Computed values

At the r²SCAN+rVV10 level, I4/mcm Nb5Ge3(110) on Fm-3m Cu(110) shows a work of separation per unit area of 3.90 J m-2, a closest atomic contact across the interface of 2.37 Å and a CPD of -0.574 eV. At the r²SCAN+rVV10 level, cubic Pt(111) on top of hexagonal ZrB2(0001) shows a work of separation per unit area of 6.08 J m-2, a closest atomic contact across the interface of 2.58 Å and a CPD of 1.17 eV. According to r²SCAN+rVV10, trigonal CaI2(0001) on top of rhombohedral KLaTe2(0001) has a work of separation per unit area of 0.182 J m-2, a closest atomic contact across the interface of 3.68 Å and an interface dipole potential of 0.379 eV. According to r²SCAN+rVV10, cubic TaN(100) on top of cubic Na2Se(111), fit 2 (remark: this method failed a lab check: work of separation) has a work of separation per unit area of 0.513 J m-2. At the r²SCAN+rVV10 level, tetragonal ZnSiAs2(100) on top of cubic SrO(100) shows a work of separation per unit area of 0.348 J m-2, a closest atomic contact across the interface of 1.83 Å and an interface dipole potential of 1.91 eV. At the r²SCAN+rVV10 level, cubic SrTl(110) on top of orthorhombic V3B4(001) shows a work of separation per unit area of 2.12 J m-2, a closest atomic contact across the interface of 2.82 Å and a CPD of -0.845 eV. At the r²SCAN+rVV10 level, Ru(0001) on top of Hf-terminated SrHfO3(010) (remark: this method failed a lab check: a work of adhesion's change between two substrates) shows an interface separation energy of 1.68 J m-2, a work of adhesion (lesser of the work of separation and twice the metal surface energy) of 1.68 J m-2 and a Young–Dupré contact angle of 119 degrees. According to r²SCAN+rVV10, cubic CoAl(110) on top of cubic TiN(100), fit 2 has a work of separation per unit area of 1.76 J m-2, a closest atomic contact across the interface of 2.06 Å and a CPD of 2.16 eV. According to r²SCAN+rVV10, rhombohedral PtCoO2(01-12) on top of orthorhombic ZnSb(010) (remark: this method failed a lab check: work of separation) has a work of separation per unit area of 1.44 J m-2. According to r²SCAN+rVV10, SiO2(001) [I-42d] on top of hexagonal AlN(10-10) has a work of separation per unit area of 1.87 J m-2, a closest atomic contact across the interface of 1.71 Å and an interface dipole potential of 2.02 eV. According to r²SCAN+rVV10, Cmcm LaRh(001) on Fm-3m TiN(100), fit 2 has a work of separation per unit area of 1.65 J m-2, a closest atomic contact across the interface of 2.08 Å and a CPD of 0.171 eV. At the r²SCAN+rVV10 level, cubic YP(100) on top of tetragonal TiAl(110) shows a work of separation per unit area of 2.16 J m-2, a closest atomic contact across the interface of 2.50 Å and a CPD of -0.133 eV. According to r²SCAN+rVV10, P213 RuSi(100) on R-3m MgAl2Se4(0001) has a work of separation per unit area of 0.669 J m-2, a closest atomic contact across the interface of 2.52 Å and an interface dipole potential of 0.632 eV. At the r²SCAN+rVV10 level, Cmcm Pd3Te2(010) on F-43m BAs(110) (remark: this method failed a lab check: work of separation) shows a work of separation per unit area of 1.40 J m-2. According to r²SCAN+rVV10, cubic BaO(100) on top of cubic BeTe(110) has a work of separation per unit area of 0.257 J m-2, a closest atomic contact across the interface of 3.65 Å and an interface dipole potential of -0.345 eV. At the r²SCAN+rVV10 level, monoclinic Ga4GeO8(20-1) on top of hexagonal MgTe(11-20), fit 4 shows a work of separation per unit area of 0.628 J m-2, a closest atomic contact across the interface of 1.95 Å and an interface dipole potential of 0.939 eV.